* CaSrTe2(10-17) surface [R-3m], terminated by half a layer of Ca, with Te beneath: r2SCAN+rVV10 surface relaxation Δz of the outer Ca atoms (relative to the slab center, outward positive) -0.32 angstrom
* YScO3 [Ibca], (111) surface, ending in O over 2 O: r2SCAN surface relaxation Δz of the outer O atoms (relative to the slab center, outward positive) -0.09 angstrom
* GeMoO4(100) surface [I4_1md], O-terminated, with GeMoO2 beneath: r2SCAN surface relaxation Δz of the outer O atoms (relative to the slab center, outward positive) 0.01 angstrom
* Mg3MoN4(010) surface [Pmn2_1], Mg2N2-terminated, with MgMoN beneath: r2SCAN surface relaxation Δz of the outer N atoms (relative to the slab center, outward positive) -0.06 angstrom, surface relaxation Δz of the outer Mg atoms (relative to the slab center, outward positive) -0.23 angstrom
* BaLa2Te4(130) surface [Cmcm], BaTe-terminated, with 2 Te beneath: r2SCAN+rVV10 surface relaxation Δz of the outer Ba atoms (relative to the slab center, outward positive) -0.30 angstrom, surface relaxation Δz of the outer Te atoms (relative to the slab center, outward positive) 0.34 angstrom
* CaO8P2Si(11-2) surface [C2/m], O-terminated, with O beneath: r2SCAN surface relaxation Δz of the outer O atoms (relative to the slab center, outward positive) -0.18 angstrom
* Pb2HgCrO6 [P-1], (001) surface, ending in O over PbO: r2SCAN+rVV10 surface relaxation Δz of the outer O atoms (relative to the slab center, outward positive) -0.13 angstrom
* (H3O)Al(H5O2)F5·2H2O(010) surface [Pc], terminated by half a layer of H4F2, with 2 H beneath: r2SCAN+rVV10 surface relaxation Δz of the outer F atoms (relative to the slab center, outward positive) -0.11 angstrom